First-principles data

ordered Ge<sub>0.5</sub>Si<sub>2.5</sub>C (Pm) was studied in r2SCAN (remark: doubtful: it includes the strain energy of another functional's geometry), where its formation energy equals 0.4 eV per atom.
ScNbN<sub>2</sub> (P-6m2) was studied in r2SCAN, where its density of states within about 0.4 eV of the Fermi level equals 0.181 states/eV per atom and its energy relative to the P63/mmc order equals 181.2 meV/atom.
AuZn<sub>2</sub>Ga (P4/mmm) was studied in PBEsol (remark: doubtful: two programs disagree under PBEsol), where its refractive index at 193 nm equals 0.772.
C10H24N2NiO6 (C2) (at 4 GPa) was studied in HSE06, where its largest spin moment on one atom equals 1.730 μB.
Within PBEsol, Mg<sub>3</sub>Cd<sub>2</sub>ZnSe<sub>6</sub> (P3m1) (remark: doubtful) is found to have a mean electronic relative permittivity of 6.066 and a long-wavelength refractive index (mean over directions) of 2.463.
CoPd<sub>2</sub> (Immm) (spins 90° spiral) was studied in LDA, where its net magnetic moment equals 0.0 μB per atom.
hexagonal close-packed Ta was studied in PBEsol (remark: doubtful), where its mean Fermi velocity equals 4.680 10⁵ m/s.
Cs<sub>2</sub>NaCoC<sub>6</sub>N<sub>6</sub> (Fm-3m) was studied in HSE06, where its volume equals 21 Å³ per atom.
Within MACE-MPA-0 (machine-learned potential), UHg<sub>2</sub> (P6/mmm) (+3.6% biaxial strain in the (0001) plane) is found to have an energy relative to the unstrained cell of 26.48 meV/atom and a mean in-plane stress, positive in tension of 4.653 GPa.
Within PET-MAD-S 1.6 (machine-learned potential), Pd<sub>4</sub>CuIn<sub>5</sub> (P3m1) is found to have a volume of 19 Å³ per atom.
Within DD-RSH-CAM, Li<sub>2</sub>CdSTe (P3m1) (+4.5% biaxial strain in the (0001) plane) is found to have a calculated smallest direct gap of 2.697 eV.
Within SCAN+rVV10, KIn<sub>3</sub>Sb<sub>2</sub>Te<sub>2</sub> (P-4m2) is found to have a volume of 39 Å³ per atom.